MgSc2Ga2 in No. 127, neutral Ga self-interstitial, 30 atoms per supercell by GGA-PBEsol => density of electronic states g(E) within roughly 0.4 eV on either side of the Fermi level 0.632 states/eV per atom
Ru2Pt in No. 155, Ni incorporated on the Pt sublattice, 25% Ni-doped by PBE+SOC => density of electronic states g(E) within roughly 0.4 eV on either side of the Fermi level 1.123 states/eV per atom
HfNi2Si2 in No. 139, neutral Hf vacancy, 25 atoms per supercell by GGA-PBE => density of electronic states g(E) within roughly 0.4 eV on either side of the Fermi level 0.586 states/eV per atom
NbAl in No. 65 by WC => density of electronic states g(E) within roughly 0.4 eV on either side of the Fermi level 0.545 states/eV per atom